Simulation summary

With ωB97X-D3(BJ), we obtain for the gas-phase ligand exchange Ir(Me-amd)(CO)2 + AlCl3 → IrCl(CO)2 + Al(Me-amd)Cl2 (Me-amd: N,N'-dimethylacetamidinate) a 298 K reaction entropy at 1 bar of 10.4 J/(mol K) and a ΔZPVE from reactants to products of 0.5 kJ/mol.
Calculations on the gas-phase protolysis Mo(OH)Cl4 + H2O → Mo(OH)2Cl3 + HCl with ωB97X-D3(BJ) yield a 298 K reaction entropy at 1 bar of -9.1 J/(mol K) and a ΔZPVE from reactants to products of -5.0 kJ/mol.